Simulation summary

| crystal | space group | case | theory | remark | result | measured |
|---|---|---|---|---|---|---|
| Li2Ba2AsBi | P-6m2 | - | GGA-PBEsol | - | mean atomic volume 29.2 Å³/atom | - |
| CuPt4Ni3 | I4/mmm | - | AM05 | doubtful: it includes the strain energy of another functional's geometry | formation energy -0.08 eV per atom | - |
| ordered Cd0.8Mg0.2Se | I-4 | - | r²SCANh | - | calculated energy band gap 1.97 eV | - |
| V3GaO8 | Cm | no spin | HSE06 hybrid DFT | - | calculated energy band gap 0.00 eV | - |
| MgLaNi2Ga2 | P-3m1 | +0.8% biaxial strain in the (0001) plane | vdW-DF3-opt2 | - | calculated energy band gap 0.00 eV | - |
| TiMoPtSi3 | Amm2 | +2.4% uniaxial strain along [001] | GGA-PBEsol | - | maximum first-shell bond length around platinum 2.363 angstrom; mean transverse normal strain -0.709 % | - |
| Rh2Pt4In7Sn | Pm | +0.8% uniaxial strain along [100] | r²SCAN+SOC | - | N(E) within ~0.4 eV of EF 0.474 states/eV per atom | - |
| LaBiO4 | C2/c | -0.5% uniaxial strain along [010] | MACE-MPA-0 (machine-learned potential) | - | strain energy Es 0.135 meV per atom; uniaxial stress σ (positive in tension) -0.577 GPa | - |
| CrMnPt6 | P4/mmm | - | WC | - | N(E) within ~0.2 eV of EF 1.151 states/eV per atom; spin polarisation near the Fermi level 48.67 %; highest spin magnetic moment among all atomic sites 3.873 μB | - |
| Ce2Ag2O2TeS | Imma | - | HSEsol | - | magnetization M 0.25 μB per atom | - |
| magnesium metasilicate post-perovskite | - | - | r2SCAN meta-GGA | - | formation energy -2.87 eV per atom | MgSiO3 (enstatite, Pbca): formation enthalpy -1549 kJ/mol (298 K) |
| HgZnSeTe | P-4m2 | - | LAK | doubtful: it includes the strain energy of another functional's geometry | formation energy -0.36 eV per atom | - |